First-principles data

ordered Sn0.5Si0.5O2 (No. 65), (010) surface, d_slab = 6.5 Å
functional: PBEsol
conduction band minimum below the vacuum level: 6.0 eV

scandium orthoaluminate (No. 161), (11-20) surface, d_slab = 5.1 Å
functional: r2SCAN0
conduction band minimum below the vacuum level: 1.5 eV

gallium orthotantalate (No. 141), (110) surface, d_slab = 4.5 Å
functional: HSE06@PBE
conduction band minimum below the vacuum level: 5.0 eV

Sc2AlN3 (Cmc21), (100) surface, 16.0 Å film
functional: PBEsol
conduction band minimum below the vacuum level: 1.8 eV